First-principles data

According to HSE06 ΔSCF on r2SCAN+rVV10 geometries, a C atom (bonded to 3 H and C) of intact adsorbed acetic acid on AlN(0001) with 3/4 ML of F (1 ML = one per top-layer Al atom) (surface concentration Γ = 1.00 nm⁻²) (remark: not checked against measurements; the slab has an unscreened polarization field; a bond of the surface opens) has a C 1s core-level shift with respect to C bound to 3 H and another C in gaseous AcOH of 0.59 eV. At the r2SCAN level, PdSi in #62 (structure type MnP, lattice parameters b < a < c, [010] tensile test under uniaxial stress conditions) shows a small-strain Young's modulus of 83 GPa.